First-principles data

Within HSE06, Li2RaBaH6 (space group P4/mmm) is found to have a calculated minimum direct band gap of 3.84 eV.
Within r²SCAN, MgAl6Si3C6O4 (space group C2) is found to have a calculated minimum direct band gap of 1.91 eV.
Within HSE06, Ag2ZnI4 (space group Fd-3m) is found to have a calculated minimum direct band gap of 2.19 eV.
Within HSE06, PbCdF4 (space group I41/amd) is found to have a calculated minimum direct band gap of 5.49 eV.
Within r2SCAN+rVV10, Li2CdSe2 (space group P-4m2) is found to have a calculated minimum direct band gap of 2.02 eV.
cubic CsSrBr3 was studied in HSE06, where its calculated minimum direct band gap equals 5.66 eV.
Within r2SCAN+U, o-LiMnO2 is found to have a calculated minimum direct band gap of 1.96 eV.
Rh2O3 (space group R-3c) was studied in HSE06, where its calculated minimum direct band gap equals 2.71 eV. As measured, Rh2O3 (III, Pbca) has a band gap of 1.2 eV.
hexagonal Y2O2S (space group P-3m1) was studied in HSE06, where its calculated minimum direct band gap equals 4.37 eV and its ρ_calc equals 4.92 g/cm³. In experiments on it, the density is 4.9 g/cm³ (Tb-activated phosphor).
defect chalcopyrite HgAl2Se4 (space group I-4) was studied in HSE06, where its calculated minimum direct band gap equals 2.46 eV.
Tl2C2O5 (space group C2/c) was studied in HSE06, where its calculated minimum direct band gap equals 4.65 eV.
CoIrCl6 (space group C2/c) was studied in HSE06, where its calculated minimum direct band gap equals 2.42 eV.